DFT results

When C4H12Cu3N20 in P-1 is calculated with r2SCAN+rVV10 shifted to the HSE06 gap, the long-wavelength refractive index is 1.93, the ε_inf is 3.73, the refractive index n (λ = 589 nm) is 2.04, the optical birefringence (λ → ∞) is 0.467, the Δn at 589 nm is 0.547 and the direct absorption edge (α = 1 μm⁻¹) is 2.55 eV.
We ran r2SCAN shifted to the HSE06 gap on CsAcF4 in P4/mmm and found that its long-wavelength refractive index is 1.51, its ε_inf is 2.29, its refractive index n (λ = 589 nm) is 1.52, its optical birefringence (λ → ∞) is 0.007, its Δn at 589 nm is 0.008 and its Abbe value is 91.
We ran r2SCAN+rVV10 shifted to the HSE06 gap on YCsGeBr6 in P312 and found that its long-wavelength refractive index is 1.87, its ε_inf is 3.50, its refractive index n (λ = 589 nm) is 1.94, its optical birefringence (λ → ∞) is 0.036, its Δn at 589 nm is 0.049 and its Abbe value is 18.
When BaSrMgTeO6 in F-43m is calculated with r2SCAN shifted to the HSE06 gap, the long-wavelength refractive index is 1.87, the ε_inf is 3.50, the refractive index n (λ = 589 nm) is 1.90, the Abbe value is 49, the direct absorption edge (α = 1 μm⁻¹) is 4.84 eV and the calculated absorption edge offset above Eg is 0.66 eV.
We ran r2SCAN shifted to the HSE06 gap on Cu3Ba6N5 in P4_2mc and found that its long-wavelength refractive index is 2.67, its ε_inf is 7.14, its refractive index n (λ = 589 nm) is 3.29, its optical birefringence (λ → ∞) is 0.064, its Δn at 589 nm is 0.168 and its direct absorption edge (α = 1 μm⁻¹) is 1.83 eV.
We ran r2SCAN+U shifted to the HSE06 gap on MoLi5O5 in C2/m and found that its long-wavelength refractive index is 2.05, its ε_inf is 4.19, its refractive index n (λ = 589 nm) is 2.13, its optical birefringence (λ → ∞) is 0.149, its Δn at 589 nm is 0.214 and its direct absorption edge (α = 1 μm⁻¹) is 1.95 eV.
When Sc2Te3 in P21/m is calculated with r2SCAN+rVV10 shifted to the HSE06 gap, the long-wavelength refractive index is 3.26, the ε_inf is 10.6, the refractive index n (λ = 589 nm) is 3.79, the optical birefringence (λ → ∞) is 0.196, the Δn at 589 nm is 0.149 and the direct absorption edge (α = 1 μm⁻¹) is 1.35 eV.
We ran r2SCAN+rVV10 shifted to the HSE06 gap on BaLi2GeTe4 in I-42m and found that its long-wavelength refractive index is 2.61, its ε_inf is 6.81, its refractive index n (λ = 589 nm) is 2.96, its optical birefringence (λ → ∞) is 0.069, its Δn at 589 nm is 0.094 and its direct absorption edge (α = 1 μm⁻¹) is 2.09 eV.